LDA+U run on ZnGa2SSe3 [P1] finished: theoretical band gap = 1.54 eV
DFT (PBEsol) run on LiTiPtGa [P42/mmc] finished: mean density of states in a window of roughly ±0.4 eV centred on EF = 0.517 states/eV per atom, total energy with respect to the F-43m-ordered phase = 194.3 meV atom⁻¹
LDA+U run on MoO6SrTe [#149] finished: hole eff. mass (directional harmonic avg.) = 1.547 m_e
LAK run on InPt2Ti2 [#127] finished: mean density of states in a window of roughly ±0.2 eV centred on EF = 0.607 states/eV per atom